Calculated properties

| formula | case | method | remark | average length of the O–Si bonds anchoring the molecules to the surface [angstrom] | average Bader partial charge of the largest surface-bound fragment of a molecule [e] | inhibitor-induced change in the dipole moment of the cell, relative to the uninhibited surface, positive if its positive end points away from the surface [e Å] |
|---|---|---|---|---|---|---|
| amorphous Si3N4 with 4.3 NH2 and 4.3 NH per nm² | inhibitor layer of butyltrihydroxysilane (bound by Si(nBu)(OH)3 + NH2* → SiC4H11O3* + NH3), 1.16 nm² cell, 0.9 molecules per nm² | r2SCAN+rVV10 | one patch of a glass that a learned potential made; the slab has a lower form | 1.65 | -0.92 | -0.35 |